Simulation summary

[r²SCAN molecular dynamics] Cl-covered Si(111) with one Cl adsorbed on each first-layer Si atom, recoil ejection of SiCl from the surface, kick along the outward normal to the group SiCl as a whole, which has 3 Si-Si bonds to the surface and whose Si lies 2.06 Å below the highest atom, 1.15 nm² cell at 0 K, one trajectory after a recoil of 8.435 eV: force pulling the SiCl back (at 10.17 fs) = 3.18 eV/Å, force pulling the SiCl back (at 21.46 fs) = 4.51 eV/Å, force pulling the SiCl back (at 36.68 fs) = 3.79 eV/Å, force pulling the SiCl back (at 53.64 fs) = 1.86 eV/Å, force pulling the SiCl back (at 78.43 fs) = 1.09 eV/Å, force pulling the SiCl back (at 106.38 fs) = 0.56 eV/Å